Simulation summary

We ran RPBE//r2SCAN+rVV10 on the etch step CF4(g) → CF3 (on 1 Ni) + F (on 1 Si) (CF4 breaking its C-F bond) on clean NiSi(010) (Pnma setting, b the shortest axis) (1.13 nm² surface cell) (remark: not checked against measurements; the surface is metastable, as it has a lower form) and found that its activation barrier (from the adsorbed state) is 1.31 eV, its transition-state energy (relative to the separated reactants) is 1.42 eV, its reverse barrier is 2.30 eV and its overall barrier (largest rise from any state to a later one) is 1.42 eV. When an O atom (of a hydroxyl; neighbours Zn at 1.99 Å (which has 4 O), In at 2.13 Å (5 O), Zn at 2.41 Å (5 O); H at 1.000 Å; 1.0 Å from the defect) at interstitial H (charge +1; as a hydroxyl; nearest metals Zn at 2.4 Å, Zn at 2.4 Å, In at 2.6 Å, Zn at 2.8 Å and Zn at 2.9 Å) in amorphous In-Ga-Zn oxide (In:Ga:Zn = 3:1:1) is calculated with HSE06 on r2SCAN geometries (remark: such values missed their lab check; a learned potential made the glass; the sign means little, as η is near 1), the quadrupole coupling C_Q of ¹⁷O is 4.03 MHz and the field-gradient asymmetry η is 0.88. We ran DD-r2SCAN on Zn-site Pd in zinc oxide (ZnO) (μ_tot(q = +2) = 2 μB, μ_tot(q = +1) = 3 μB) (remark: a lower electronic state was found; one vibration describes it poorly; from an extrapolated curve; such barriers missed their lab check, and real ones can be far lower) and found that its Marcus capture barrier (electron capture at charge +2) is 0.33 eV and its Marcus capture barrier (hole capture at charge +1) is 0.26 eV. When a Ga atom (bonded to 5 O; 2.50 Å from the defect) at an O vacancy (charge 0; the missing O was bonded to 1 In, 1 Ga and 2 Zn; nearest metals Zn at 1.6 Å, In at 1.9 Å, Zn at 2.3 Å, Ga at 2.5 Å and Zn at 3.2 Å) in amorphous In-Ga-Zn oxide (In:Ga:Zn = 1:1:2) is calculated with r²SCAN (remark: such values missed their lab check; a learned potential made the glass; it may ionize in a larger cell; includes a lasting rearrangement of the glass), the quadrupole coupling C_Q of ⁷¹Ga is 24.7 MHz and the field-gradient asymmetry η is 0.79. When gaseous AlMe(hfac) (name: (hexafluoroacetylacetonato)(methyl)aluminium) is calculated with B2GP-PLYP-D3(BJ)//ωB97X-D3(BJ) (remark: not checked against measurements; a ground state's spin is unsure), the adiabatic electron affinity is 1.48 eV and the anion vertical detachment energy is 1.95 eV. When cyclo[C(CHCH2)CHCHCHCH] adsorbed on Si-terminated IrSi(011) (axes b < a < c) is calculated with rev-vdW-DF2, the shortest bond from adsorbate C to surface Si is 1.91 Å, the shortest bond from adsorbate C to surface Ir is 2.22 Å and the longest C-C bond length within the adsorbate is 1.54 Å. We ran PBEsol on rescaled r2SCAN geometries on a freestanding (001) thin film (t = 1.71 nm) of tantalum phosphide (TaP) (space group I4_1md, tetragonal) (12 atomic layers thick, inequivalent surfaces, Ta termination on top, T = 300 K, current ∥ the more conductive in-plane ⟨100⟩ axis) (remark: not checked against measurements; functionals differ widely on its moments) and found that its ballistic conductance per width (Fermi level shifted by -0.2 eV) is 12.1 G₀/nm, its ballistic conductance per width (Fermi level shifted by -0.1 eV) is 12.7 G₀/nm, its ballistic conductance per width (Fermi level shifted by +0.1 eV) is 9.20 G₀/nm and its ballistic conductance per width (Fermi level shifted by +0.2 eV) is 7.41 G₀/nm. When Co(CO)3(NO)/CoSi2(111) (Si termination, CO precoverage 3.6 nm⁻²) (surface cell area 1.12 nm²) is calculated with rev-vdW-DF2 (remark: this method missed its lab check on clean surfaces), the adsorption energy (negative if bound) is -0.44 eV and the change in adsorption energy from the clean surface (positive if weaker) is -0.05 eV.